Computed values

We ran vdW-DF2 on Ca2 Cl1 N1 (R-3m, #166) and found that its mean electron effective mass is 0.72 m_e.
We ran LDA on SrCa3O12 (C2) and found that its mean electron effective mass is 1.50 m_e.
When karrooite (MgTi2O5) (Cmcm) (+3.6% shear strain between [010] and [100]) is calculated with r2SCAN (remark: doubtful), the mean electron effective mass is 1.89 m_e.
We ran PBEsol on Cl2 H4 Mn1 O2 (C2/m, #12) (-3% [001] uniaxial strain) (remark: not the ground state; doubtful) and found that its mean electron effective mass is 2.00 m_e.
When RbIBr6 (P-1) is calculated with MGGAC (remark: doubtful), the mean electron effective mass is 1.09 m_e.
We ran HSE06 on rhombohedral ScCuO<sub>2</sub> (biaxially strained by +1.5% in the (0001) plane) and found that its mean electron effective mass is 0.69 m_e.
When Ag1 Cd2 Ga1 S4 (Pmn2<sub>1</sub>, #31) is calculated with PBEsol+D3(BJ), the mean electron effective mass is 0.13 m_e.
We ran LDA on N6 Zn1 (C2, #5) (at 6 GPa) and found that its mean electron effective mass is 0.90 m_e.